Sr₂ZrSnO₆ (P4/mmm) | DFT (PBEsol) | volume: 13.8 Å³/atom
FeCoGa (I4mm) | LDA (VWN) | magnetic moment: 1.09 μB/atom